First-principles data

scheelite-type BaMoO4 (space group I41/a), start: r²SCAN | G0W0@r2SCAN | minimum direct gap from r²SCAN-based G₀W₀: 6.61 eV | direct QP gap minus fundamental QP gap (G_0W_0 from r2SCAN): 0.00 eV; vs measured: optical gap 4.3 eV (scheelite, powder, solid-state synthesis at 900 C, crystallite size 154 nm, UV-Vis absorption)
NiBe$_{3}$ (space group I4/mmm) | r2SCAN | ρ: 4.26 g/cm³ | energy relative to competing phases: 12 meV atom⁻¹ | atomization energy per atom: 4.30 eV per atom | D(E$_{F}$): 0.23 per eV per atom
B-ditantalum pentoxide (space group C2/c) | r2SCAN, quasi-harmonic to first order | r²SCAN orientation-averaged coefficient of linear thermal expansion at 300 K: 3.2 ppm/°C | r²SCAN mean coefficient of linear thermal expansion (CLTE) between 300 and 1000 K: 4.3 ppm/°C | average Grüneisen parameter at 300 K (r2SCAN): 0.49 | (∂P/∂T)_V at 300 K (r2SCAN): 1.25 MPa/K; vs measured: Ta2O5 (phase not stated): linear thermal expansion coefficient 0.55 10⁻⁶/K
half-Heusler yttrium palladium bismuthide | r2SCAN | ρ: 8.98 g/cm³ | energy relative to competing phases: -142 meV atom⁻¹ | atomization energy per atom: 4.55 eV per atom
K$_{3}$SbSeS$_{3}$ (space group R3c) | r2SCAN+rVV10 (remark: without LO-TO splitting) | maximum zone-center phonon frequency (no LO-TO splitting): 370 cm-1
NaSiB$_{3}$ (space group Pnma), temperature: 300, bands: hse06, carriers: electrons, doping: 19 | AMSET (r2SCAN's bands fitted to HSE06's, without spin-orbit coupling) | S (AMSET, n$_{e}$ = 10¹⁹ cm⁻³, T = 300 K): -357 μV/K | maximum n-type power factor at 300 K (AMSET): 45.3 μW/(cm K²) | maximum n-type power factor along the best axis at 300 K (AMSET): 68.5 μW/(cm K²) | thermoelectric power factor (PF) anisotropy ratio, best/worst axis, with electron doping optimised for the best axis (AMSET, T = 300 K): 3.5 | zT_max (n-type, 300 K, assumed κ$_{lat}$): 0.86
Na$_{3}$Se$_{4}$ (space group C2) | r2SCAN+rVV10 | volume: 24.3 Å^3/atom
LiVS$_{2}$ (lithium vanadium disulfide) (space group C2/m) | r2SCAN+rVV10 | G-modulus: 50 GPa | Young modulus: 121 GPa